Simulation summary

Compound, Symmetry, Functional, Width of hyperbolic range [eV], Mean interband ε2 from 800 to 2500 nm
KNi₂S₂, "I4/mmm, no. 139", r2SCAN, 0.14, 5.4